DFT results

formula; symmetry; case; theory; result
Au-Cu compound Au₇Cu₂; P6̄2m, #189; (101̄0) slab, 13.3 Å slab; PBEsol; density of states within about 0.2 eV of the Fermi energy 0.282 states/eV per atom
Gd-Cu compound GdCu; -; slab model of the (110) surface, thickness ≈ 12 Å; HSE06; "density of states within about 0.2 eV of the Fermi energy 0.664 states/eV per atom; spin polarization ratio near the Fermi energy 12.82 %; maximum spin magnetic moment on a single atom 7.346 μ_B"
Sc-Ti compound ScTi₃; Pmmn, #59; (001) slab, 15.7 Å slab; GAM; density of states within about 0.2 eV of the Fermi energy 1.429 states/eV per atom
ytterbium ruthenium silicide (YbRu₂Si₂); I4/mmm, #139; -; HSE06; density of states within about 0.2 eV of the Fermi energy 0.273 states/eV per atom